Calculated properties

CuNb [R-3m] by GGA-PBE -> V/N 15.6 Å^3/atom